Relaxed structures from a DFT study of interstitial Mg at the 90° Shockley partial in Si (Fd-3m)

They can include metastable forms and reference structures, such as a clean host or a free molecule. Learned potentials proposed many of the starting structures, and made any amorphous part.

The defect in the dipole's cell (MgSi576, charge +1, net moment 1 μB), relaxed in r2SCAN:
577
Lattice="18.8433 -18.9121 -0.0004 21.0148 18.9121 -0.0003 0 0 15.3992" pbc="T T T"
Si 16.452 -13.001 0.028
Si 23.091 -12.98 0.037
Si 18.668 -12.207 0.027
Si 25.264 -12.137 0.037
Si 11.925 -9.851 0.019
Si 7.473 -6.652 0.04
Si 9.704 -5.789 0.036
Si 30.69 5.85 0.011
Si 32.934 6.662 0.018
Si 28.485 9.864 0.023
Si 15.183 12.157 0.044
Si 21.764 12.199 0.021
Si 17.37 12.955 0.011
Si 23.976 12.995 0.033
Si 17.299 15.293 0.028
Si 21.02 -16.15 0.074
Si 16.553 -15.359 0.065
Si 9.697 -3.373 0.057
Si 31.939 -2.857 0.137
Si 5.079 -2.748 0.089
Si 38.076 -0.41 0.089
Si 2.505 0.405 0.15
Si 35.868 0.385 0.066
Si 35.36 2.717 0.062
Si 8.643 2.899 0.122
Si 4.35 3.577 0.085
Si 23.886 15.354 0.065
Si 19.461 16.137 0.056
Si 4.755 -0.392 0.234
Si 9.089 0.621 0.52
Si 32.471 -0.614 0.661
Si 11.356 0.628 1.421
Si 15.734 -0.4 1.695
Si 24.653 0.404 1.738
Si 19.889 -3.552 1.839
Si 13.146 -3.478 1.819
Si 15.444 -2.746 1.822
Si 22.125 -2.743 1.838
Si 34.651 -0.589 1.8
Si 28.844 -0.452 1.759
Si 22.392 -0.392 1.776
Si 17.994 0.39 1.766
Si 18.272 2.739 1.825
Si 24.944 2.75 1.844
Si 11.769 2.911 1.784
Si 20.506 3.545 1.842
Si 13.983 3.596 1.808
Si 15.275 -12.263 1.943
Si 15.269 -9.876 1.917
Si 21.95 -9.84 1.917
Si 28.518 -9.792 1.876
Si 17.506 -9.081 1.91
Si 10.807 -9.029 1.945
Si 24.147 -9.025 1.915
Si 30.736 -6.777 1.88
Si 17.546 -6.711 1.875
Si 24.173 -6.679 1.883
Si 10.825 -6.624 1.949
Si 13.082 -5.86 1.872
Si 19.78 -5.914 1.873
Si 26.381 -5.894 1.872
Si 26.458 -3.549 1.854
Si 28.675 -2.808 1.882
Si 27.237 3.498 1.853
Si 34.041 5.83 1.95
Si 14.046 5.935 1.85
Si 20.621 5.903 1.875
Si 27.316 5.875 1.892
Si 16.254 6.697 1.874
Si 22.852 6.698 1.885
Si 9.682 6.803 1.864
Si 16.281 9.04 1.915
Si 29.599 9.042 1.949
Si 22.895 9.06 1.916
Si 11.898 9.817 1.874
Si 18.48 9.839 1.916
Si 25.124 9.849 1.927
Si 18.455 12.191 1.949
Si 17.716 -16.158 1.977
Si 19.906 -15.35 1.992
Si 19.789 -12.995 1.954
Si 21.987 -12.195 1.955
Si 32.927 -6.022 1.992
Si 6.319 -5.885 1.97
Si 6.251 -3.514 2.004
Si 35.071 -2.889 1.977
Si 8.471 -2.649 2.018
Si 39.069 0.401 2.035
Si 31.653 2.691 1.98
Si 5.439 2.769 2.022
Si 34.068 3.412 1.954
Si 7.566 3.664 2.034
Si 7.505 5.996 1.967
Si 29.573 6.641 1.951
Si 25.109 12.218 1.955
Si 20.653 12.982 1.952
Si 20.563 15.333 1.979
Si 22.752 16.143 1.998
Si 32.906 -3.702 2.066
Si 1.451 -0.408 2.072
Si 31.014 0.341 2.19
Si 5.811 0.422 2.189
Si 8.09 -0.311 2.379
Si 12.37 -0.307 3.416
Si 14.662 0.402 3.596
Si 12.025 -2.649 3.736
Si 19.068 -0.407 3.697
Si 25.574 -0.396 3.72
Si 21.32 0.403 3.711
Si 27.784 0.371 3.662
Mg 33.103 1.152 3.739
Si 14.988 2.747 3.725
Si 10.769 3.762 3.734
Si 18.625 -9.859 3.838
Si 25.222 -9.823 3.843
Si 14.159 -9.063 3.837
Si 20.842 -9.061 3.836
Si 27.418 -9.047 3.803
Si 14.192 -6.678 3.8
Si 20.871 -6.703 3.803
Si 27.418 -6.727 3.796
Si 29.638 -6.054 3.798
Si 16.446 -5.912 3.794
Si 23.084 -5.898 3.802
Si 29.645 -3.748 3.795
Si 16.545 -3.547 3.753
Si 23.177 -3.544 3.772
Si 18.805 -2.759 3.759
Si 25.393 -2.751 3.769
Si 28.288 2.695 3.821
Si 21.589 2.754 3.765
Si 17.21 3.533 3.754
Si 23.845 3.549 3.775
Si 17.317 5.889 3.794
Si 23.956 5.91 3.808
Si 10.775 6.067 3.777
Si 12.992 6.745 3.779
Si 19.531 6.69 3.804
Si 26.207 6.684 3.822
Si 19.571 9.047 3.838
Si 12.997 9.066 3.803
Si 26.247 9.062 3.849
Si 21.785 9.843 3.846
Si 21.011 -16.157 3.928
Si 16.569 -15.376 3.889
Si 16.434 -13.013 3.87
Si 23.081 -12.993 3.887
Si 18.656 -12.222 3.87
Si 25.253 -12.156 3.885
Si 11.92 -9.86 3.865
Si 7.475 -6.654 3.89
Si 9.706 -5.791 3.886
Si 9.699 -3.374 3.907
Si 5.076 -2.75 3.941
Si 37.958 -0.445 3.916
Si 35.634 0.313 3.881
Si 35.347 2.736 3.886
Si 4.342 3.568 3.937
Si 30.674 5.836 3.911
Si 32.924 6.647 3.881
Si 15.201 9.82 3.85
Si 28.486 9.861 3.877
Si 15.179 12.149 3.907
Si 21.762 12.201 3.878
Si 17.355 12.971 3.886
Si 23.975 12.994 3.885
Si 17.283 15.32 3.936
Si 23.883 15.352 3.92
Si 19.457 16.123 3.913
Si 31.772 -2.879 3.974
Si 2.495 0.4 4.01
Si 8.645 2.899 3.972
Si 30.613 3.44 3.959
Si 4.75 -0.394 4.091
Si 31.111 -0.648 4.419
Si 9.094 0.621 4.369
Si 11.359 0.629 5.27
Si 28.91 -0.642 5.418
Si 15.736 -0.4 5.546
Si 17.997 0.388 5.619
Si 11.77 2.912 5.633
Si 28.516 -9.794 5.726
Si 30.732 -6.785 5.733
Si 17.551 -6.702 5.724
Si 24.145 -6.709 5.733
Si 13.083 -5.862 5.721
Si 19.783 -5.911 5.724
Si 26.349 -5.945 5.719
Si 19.885 -3.552 5.693
Si 26.39 -3.614 5.698
Si 13.148 -3.479 5.669
Si 28.598 -2.937 5.694
Si 15.446 -2.747 5.672
Si 22.117 -2.745 5.697
Si 22.339 -0.391 5.663
Si 24.567 0.419 5.655
Si 18.273 2.737 5.677
Si 24.917 2.76 5.715
Si 20.507 3.543 5.694
Si 27.204 3.521 5.744
Si 13.983 3.597 5.657
Si 14.045 5.936 5.7
Si 20.621 5.901 5.726
Si 16.253 6.694 5.725
Si 22.852 6.697 5.738
Si 9.682 6.802 5.714
Si 11.9 9.811 5.729
Si 17.684 -16.163 5.835
Si 19.883 -15.36 5.839
Si 13.081 -13.024 5.804
Si 19.774 -13.005 5.803
Si 15.31 -12.224 5.794
Si 21.973 -12.208 5.803
Si 15.287 -9.851 5.764
Si 21.934 -9.855 5.767
Si 17.519 -9.066 5.759
Si 10.808 -9.033 5.796
Si 24.13 -9.049 5.764
Si 10.827 -6.627 5.798
Si 32.909 -5.975 5.821
Si 6.322 -5.887 5.82
Si 34.983 -2.773 5.839
Si 34.173 3.513 5.829
Si 27.305 5.891 5.759
Si 7.505 5.995 5.817
Si 29.564 6.65 5.827
Si 16.281 9.036 5.768
Si 29.597 9.047 5.81
Si 22.896 9.058 5.767
Si 18.478 9.838 5.768
Si 25.125 9.848 5.779
Si 18.45 12.19 5.805
Si 25.111 12.217 5.806
Si 20.646 12.99 5.806
Si 20.554 15.345 5.846
Si 22.745 16.146 5.848
Si 32.845 -3.637 5.894
Si 6.254 -3.515 5.852
Si 8.473 -2.65 5.866
Si 1.393 -0.41 5.904
Si 34.577 -0.424 5.912
Si 38.977 0.389 5.872
Si 31.932 2.676 5.88
Si 5.441 2.768 5.871
Si 7.567 3.664 5.884
Si 5.821 0.423 6.034
Si 8.096 -0.312 6.227
Si 32.264 0.307 6.237
Si 12.372 -0.306 7.266
Si 27.981 0.315 7.397
Si 14.663 0.403 7.447
Si 25.699 -0.402 7.516
Si 27.417 -6.732 7.647
Si 16.448 -5.911 7.645
Si 29.636 -3.75 7.635
Si 16.544 -3.547 7.606
Si 23.184 -3.539 7.626
Si 18.803 -2.759 7.616
Si 25.403 -2.749 7.617
Si 12.027 -2.65 7.585
Si 19.051 -0.407 7.564
Si 21.293 0.406 7.591
Si 14.986 2.749 7.576
Si 28.355 2.659 7.629
Si 21.58 2.756 7.625
Si 17.209 3.531 7.604
Si 23.835 3.556 7.643
Si 10.769 3.762 7.584
Si 17.316 5.886 7.644
Si 10.774 6.067 7.628
Si 12.993 6.743 7.631
Si 16.45 -12.998 7.725
Si 23.078 -12.994 7.735
Si 18.666 -12.209 7.724
Si 25.25 -12.159 7.735
Si 11.924 -9.858 7.717
Si 18.632 -9.849 7.69
Si 25.22 -9.826 7.694
Si 14.164 -9.059 7.687
Si 20.846 -9.056 7.688
Si 27.417 -9.051 7.655
Si 7.476 -6.651 7.743
Si 14.194 -6.677 7.651
Si 20.875 -6.698 7.655
Si 29.638 -6.054 7.651
Si 23.089 -5.895 7.655
Si 9.708 -5.791 7.736
Si 30.703 5.794 7.744
Si 23.952 5.916 7.666
Si 19.53 6.689 7.654
Si 26.202 6.694 7.685
Si 32.938 6.652 7.732
Si 19.572 9.045 7.686
Si 12.997 9.064 7.656
Si 26.246 9.069 7.706
Si 15.194 9.837 7.69
Si 21.784 9.843 7.694
Si 28.486 9.865 7.733
Si 15.165 12.173 7.738
Si 21.763 12.202 7.723
Si 17.342 12.997 7.723
Si 23.974 12.997 7.732
Si 21.005 -16.156 7.771
Si 16.551 -15.358 7.754
Si 9.7 -3.375 7.756
Si 31.765 -2.881 7.842
Si 5.079 -2.747 7.785
Si 37.931 -0.405 7.815
Si 2.486 0.4 7.83
Si 35.662 0.395 7.827
Si 35.35 2.753 7.765
Si 8.644 2.9 7.822
Si 30.689 3.373 7.789
Si 4.338 3.566 7.783
Si 17.246 15.352 7.761
Si 23.887 15.356 7.765
Si 19.425 16.153 7.764
Si 4.744 -0.392 7.922
Si 9.097 0.622 8.218
Si 31.272 -0.615 8.284
Si 11.36 0.63 9.12
Si 29.03 -0.616 9.234
Si 15.73 -0.401 9.402
Si 26.422 -3.592 9.546
Si 13.146 -3.479 9.52
Si 19.894 -3.547 9.545
Si 28.635 -2.903 9.54
Si 15.444 -2.747 9.524
Si 22.129 -2.74 9.549
Si 22.397 -0.391 9.497
Si 17.987 0.389 9.48
Si 24.657 0.403 9.467
Si 18.266 2.738 9.53
Si 11.77 2.913 9.484
Si 20.498 3.545 9.548
Si 13.983 3.6 9.509
Si 15.316 -12.215 9.646
Si 15.292 -9.844 9.617
Si 21.944 -9.846 9.618
Si 28.517 -9.793 9.578
Si 17.524 -9.06 9.611
Si 10.812 -9.031 9.646
Si 24.14 -9.039 9.615
Si 30.737 -6.782 9.585
Si 17.556 -6.697 9.576
Si 24.159 -6.696 9.584
Si 10.827 -6.626 9.649
Si 13.084 -5.861 9.572
Si 19.789 -5.906 9.577
Si 26.365 -5.928 9.57
Si 24.952 2.75 9.551
Si 27.252 3.49 9.562
Si 14.044 5.94 9.554
Si 20.618 5.902 9.576
Si 27.325 5.869 9.594
Si 16.252 6.7 9.57
Si 22.847 6.702 9.59
Si 9.682 6.803 9.566
Si 16.279 9.043 9.606
Si 22.894 9.063 9.617
Si 11.901 9.814 9.581
Si 18.477 9.845 9.609
Si 25.121 9.856 9.629
Si 18.45 12.198 9.636
Si 20.648 12.994 9.648
Si 17.701 -16.146 9.683
Si 19.896 -15.349 9.69
Si 13.088 -13.019 9.659
Si 19.787 -12.995 9.654
Si 21.983 -12.199 9.654
Si 32.918 -5.98 9.673
Si 6.319 -5.879 9.668
Si 32.863 -3.647 9.745
Si 6.254 -3.509 9.7
Si 34.998 -2.768 9.698
Si 8.473 -2.648 9.714
Si 1.438 -0.403 9.748
Si 39.055 0.41 9.708
Si 31.958 2.646 9.729
Si 5.436 2.769 9.72
Si 34.174 3.523 9.683
Si 7.563 3.664 9.733
Si 7.503 5.995 9.667
Si 29.587 6.625 9.661
Si 29.606 9.033 9.653
Si 25.109 12.223 9.654
Si 20.555 15.349 9.676
Si 22.748 16.149 9.69
Si 34.625 -0.421 9.798
Si 5.813 0.423 9.874
Si 8.091 -0.31 10.071
Si 32.35 0.314 10.116
Si 12.366 -0.307 11.117
Si 28.053 0.323 11.23
Si 14.655 0.403 11.298
Si 12.024 -2.65 11.436
Si 19.075 -0.405 11.408
Si 25.758 -0.395 11.362
Si 21.332 0.403 11.427
Si 14.984 2.747 11.426
Si 10.769 3.764 11.434
Si 18.64 -9.841 11.541
Si 25.227 -9.818 11.545
Si 14.168 -9.053 11.538
Si 20.855 -9.048 11.539
Si 27.424 -9.04 11.507
Si 14.196 -6.672 11.502
Si 20.887 -6.69 11.506
Si 27.431 -6.719 11.499
Si 29.65 -6.036 11.503
Si 16.45 -5.907 11.496
Si 23.102 -5.885 11.506
Si 29.663 -3.73 11.485
Si 16.547 -3.544 11.456
Si 23.206 -3.529 11.476
Si 18.808 -2.756 11.465
Si 25.431 -2.737 11.467
Si 28.389 2.667 11.474
Si 21.59 2.755 11.466
Si 17.205 3.537 11.455
Si 23.846 3.548 11.473
Si 17.313 5.893 11.492
Si 23.956 5.91 11.506
Si 10.774 6.07 11.48
Si 19.529 6.691 11.501
Si 26.207 6.686 11.515
Si 12.991 6.753 11.485
Si 19.571 9.047 11.528
Si 12.996 9.076 11.513
Si 26.248 9.064 11.546
Si 15.201 9.827 11.538
Si 21.783 9.846 11.543
Si 21.009 -16.151 11.625
Si 16.568 -15.344 11.605
Si 16.463 -12.986 11.575
Si 23.083 -12.988 11.587
Si 18.676 -12.2 11.574
Si 25.255 -12.152 11.587
Si 11.928 -9.852 11.57
Si 7.474 -6.648 11.586
Si 9.706 -5.789 11.584
Si 9.698 -3.373 11.606
Si 5.079 -2.746 11.635
Si 38.027 -0.399 11.637
Si 35.803 0.417 11.617
Si 35.376 2.761 11.604
Si 30.73 3.376 11.62
Si 4.341 3.571 11.636
Si 30.716 5.796 11.595
Si 32.948 6.662 11.582
Si 28.485 9.868 11.568
Si 15.184 12.158 11.58
Si 21.762 12.205 11.569
Si 17.36 12.983 11.567
Si 23.974 12.999 11.581
Si 17.282 15.333 11.595
Si 23.886 15.357 11.612
Si 19.453 16.15 11.603
Si 31.802 -2.886 11.7
Si 2.51 0.406 11.683
Si 8.643 2.902 11.671
Si 4.758 -0.389 11.775
Si 9.088 0.623 12.067
Si 31.401 -0.612 12.175
Si 11.353 0.629 12.97
Si 29.126 -0.586 13.077
Si 15.733 -0.4 13.246
Si 22.421 -0.388 13.346
Si 17.992 0.391 13.318
Si 24.692 0.404 13.311
Si 11.767 2.911 13.333
Si 28.523 -9.781 13.43
Si 17.559 -6.693 13.426
Si 24.175 -6.684 13.435
Si 30.743 -6.746 13.449
Si 13.083 -5.86 13.422
Si 19.793 -5.902 13.426
Si 26.383 -5.908 13.422
Si 26.456 -3.57 13.399
Si 13.145 -3.478 13.37
Si 19.9 -3.543 13.393
Si 28.674 -2.86 13.39
Si 15.443 -2.746 13.373
Si 22.138 -2.736 13.396
Si 18.271 2.74 13.376
Si 24.948 2.754 13.39
Si 20.506 3.547 13.392
Si 27.236 3.502 13.383
Si 13.98 3.597 13.358
Si 14.045 5.936 13.4
Si 20.62 5.905 13.423
Si 27.317 5.878 13.434
Si 16.251 6.699 13.423
Si 22.852 6.698 13.433
Si 9.685 6.812 13.417
Si 11.901 9.84 13.44
Si 17.7 -16.148 13.538
Si 19.896 -15.347 13.546
Si 13.103 -13.011 13.507
Si 19.788 -12.992 13.507
Si 15.326 -12.207 13.496
Si 21.986 -12.194 13.507
Si 15.297 -9.838 13.467
Si 21.95 -9.84 13.469
Si 17.527 -9.055 13.461
Si 10.809 -9.027 13.494
Si 24.147 -9.028 13.466
Si 10.826 -6.622 13.499
Si 32.945 -6 13.516
Si 6.32 -5.884 13.517
Si 35.05 -2.78 13.522
Si 34.826 -0.41 13.549
Si 34.203 3.532 13.531
Si 7.508 6.002 13.518
Si 29.57 6.658 13.483
Si 16.281 9.042 13.46
Si 22.895 9.06 13.463
Si 29.598 9.053 13.491
Si 18.482 9.832 13.457
Si 25.124 9.849 13.475
Si 18.461 12.179 13.481
Si 25.109 12.219 13.503
Si 20.653 12.99 13.498
Si 20.565 15.344 13.524
Si 22.755 16.149 13.542
Si 32.923 -3.677 13.578
Si 6.252 -3.513 13.55
Si 8.471 -2.649 13.565
Si 1.463 -0.4 13.601
Si 39.09 0.413 13.558
Si 31.996 2.665 13.574
Si 5.442 2.772 13.57
Si 7.568 3.669 13.584
Si 5.814 0.425 13.732
Si 8.09 -0.311 13.926
Si 32.624 0.365 13.898
Si 12.367 -0.306 14.965
Si 28.117 0.342 15.086
Si 14.659 0.403 15.145
Si 19.067 -0.405 15.248
Si 25.794 -0.394 15.214
Si 16.447 -5.909 15.345
Si 16.545 -3.546 15.304
Si 23.209 -3.527 15.323
Si 18.805 -2.757 15.31
Si 25.438 -2.733 15.315
Si 12.023 -2.649 15.285
Si 21.319 0.405 15.259
Si 14.986 2.747 15.274
Si 28.348 2.696 15.301
Si 21.591 2.756 15.314
Si 17.208 3.535 15.303
Si 23.849 3.549 15.321
Si 10.768 3.761 15.284
Si 17.316 5.891 15.342
Si 10.775 6.066 15.328
Si 12.993 6.744 15.33
Si 18.635 -9.847 15.391
Si 25.243 -9.797 15.395
Si 14.163 -9.057 15.388
Si 20.851 -9.05 15.389
Si 27.443 -9.004 15.357
Si 14.194 -6.675 15.352
Si 20.885 -6.691 15.355
Si 27.467 -6.67 15.352
Si 23.101 -5.883 15.353
Si 29.685 -5.929 15.365
Si 29.727 -3.582 15.362
Si 30.644 3.457 15.372
Si 23.956 5.911 15.355
Si 19.531 6.691 15.352
Si 26.208 6.683 15.366
Si 19.571 9.048 15.384
Si 13 9.065 15.354
Si 26.247 9.062 15.397
Si 15.201 9.826 15.394
Si 21.786 9.842 15.392
